Computed values

## Ba2C2Te [C2/m]
WC results
lowest optical phonon at the zone centre (negative if imaginary): 69.43 cm⁻¹

## Ag1 Au1 Mg1 Zr1 [F$\bar{4}$3m]
r2SCAN+SOC results
volume: 18.7 Å³ per atom

## Bi4 Ge2 Hg1 Zn1 [I$\bar{4}$]
r2SCAN+SOC results
remark: doubtful: it includes the strain energy of another functional's geometry
energy of formation: 0.17 eV per atom

## Pb4SnSe3Te2 [R3m]
optB88-vdW results
remark: without LO-TO splitting
top optical phonon: 141 cm⁻¹

## Sc6Bi2SbS3 [C2/m], +1.6% uniaxial strain along [010]
HSE results
density of states within about 0.4 eV of the Fermi level: 0.382 states/eV per atom
energy relative to the unstrained cell: 1.836 meV/atom
uniaxial stress, positive in tension: 1.705 GPa

## As1 In4 N2 P1 [I$\bar{4}$], -1.5% biaxial strain in the (001) plane
PET-OMAD-S (machine-learned potential) results
remark: without LO-TO splitting
top optical phonon: 515 cm⁻¹

## Cl1 K1 O4 [I$\bar{4}$2m]
MS2 results
energy of formation: -0.68 eV per atom
experiment: Cl1 K1 O4 (Pnma): formation enthalpy = -432.75 kJ/mol, or -0.74753 eV/atom (298 K)

## Mo5 Nb3 [Amm2]
r²SCAN results
volume: 16.4 Å³ per atom

## CuAl7 [C2/m]
GGA-PBEsol results
electron-phonon coupling constant λ: 0.452
electrons' mean free path at 300 K: 13.18 nm

## N6 Ta5 V1 [P$\bar{6}$]
GGA-PBEsol results
remark: doubtful
density of states within about 0.4 eV of the Fermi level: 0.160 states/eV per atom

## C1 Cd1 N2 [I$\bar{4}$2d]
GGA-PBEsol results
shear modulus (Hill average): 11.88 GPa
Young's modulus (Hill average): 33.08 GPa
elastic constant C11: 50.62 GPa
elastic constant C12: 37.39 GPa
elastic constant C13: 65.13 GPa

## In3 O4 V1 [Imm2]
HSE results
volume: 19.3 Å³ per atom